First-principles data

| Compound | Case | Method | Result |
|---|---|---|---|
| monocation [VOCl2(H2O)3]⁺ in water solution | distorted coordination octahedron, total spin 0 | B3LYP-D4/C-PCM with no outer waters | interatomic distance between bonded vanadium and chlorine atoms 2.209 Å; bond distance between vanadium and the oxo oxygen 1.554 Å; shortest V–O(aqua) bond length 2.076 Å; longest V–OH2 bond length 2.266 Å |
| aqueous [VOCl(OH)3]²⁻ | distorted trigonal bipyramidal, doublet | B3LYP-D4/C-PCM with no outer waters | interatomic distance between bonded vanadium and chlorine atoms 2.520 Å; bond distance between vanadium and the oxo oxygen 1.634 Å; shortest V–OH bond length 1.924 Å; max. vanadium–hydroxide bond length r(V–OH) 1.935 Å |